Computed values

Task: estimate the r2SCAN result for Cs2SrClI3 (space group Immm) (lattice parameters set to Cs2CaClI3 values).
Answer: ⟨dNN⟩ 3.219 Å and average nearest-neighbor distance at the 2-coordinate Sr site 2.702 Å

Q: What does HSE06 give for Ge6SnSi3C6 (space group Pm) (+2% biaxial strain in the (001) plane, other dimensions held)?
A: The ⟨dNN⟩ is 2.030 Å, the min. Si–1NN distance is 1.931 Å and the largest Si–ligand distance in the first coordination shell is 2.060 Å.

Q: What does PBEsol give for Fe5Al3 intermetallic (space group Im-3m) (+2% equibiaxial strain in (001), other strain components zero)?
A: The ⟨dNN⟩ is 2.471 Å, the min. Al–1NN distance is 2.471 Å and the largest Al–ligand distance in the first coordination shell is 2.471 Å.

Task: estimate the r2SCAN result for Mg2ScNi9 intermetallic (space group R-3m) (+2% equibiaxial strain in (0001), other strain components zero).
Answer: ⟨dNN⟩ 2.493 Å, min. Sc–1NN distance 2.788 Å and largest Sc–ligand distance in the first coordination shell 3.337 Å

Task: estimate the PBEsol result for HfTiZr2Pt2Si6 (space group Cm) (lattice parameters set to HfTiZr2Ni2Si6 values).
Answer: ⟨dNN⟩ 2.555 Å and average nearest-neighbor distance at the 10-coordinate Pt site 2.738 Å

Task: estimate the r²SCAN+D3(BJ) result for PtTaS2Se2 (space group C2/m) (lattice parameters set to HfTaS2Se2 values).
Answer: ⟨dNN⟩ 2.467 Å and average nearest-neighbor distance at the 6-coordinate Pt site 2.502 Å

Q: What does HSE06+D3 give for CaAu2GeS2Se2 (space group C2) (+2.4% equibiaxial strain in (100), other strain components zero)?
A: The ⟨dNN⟩ is 2.385 Å, the min. Au–1NN distance is 2.326 Å and the largest Au–ligand distance in the first coordination shell is 2.442 Å.

Task: estimate the HSE06 result for CdZnGeSe4 (space group I-4) (-4.5% biaxial strain in the (001) plane, other dimensions held).
Answer: ⟨dNN⟩ 2.395 Å, min. Ge–1NN distance 2.345 Å and largest Ge–ligand distance in the first coordination shell 2.345 Å